[hybrid DFT (HSE06)] tetragonal ordered Hf0.5Ti0.5O2 (space group P4/nmm, #129), constrained to the HfZrO4 lattice: calculated minimum direct energy gap = 2.667 eV